Calculated properties

[r²SCAN] Ta2WBe2 in P4/mbm: nearest neighbours (Be–Be) = 2.10 Å, nearest neighbours (Ta–Be) = 2.47 Å, nearest neighbours (W–Be) = 2.56 Å
[r2SCAN+U] manganese dioxide in P42/m: gap slope with pressure = 19.7 meV/GPa, theoretical gap slope with log volume = -1.81 eV, theoretical least direct gap slope with log volume = -2.08 eV, log moment slope with log volume = 0.50, hydrostatic bulk modulus = 91.9 GPa [measured: MnO2 (pyrolusite, P42/mnm): bulk modulus 260 GPa (isothermal)]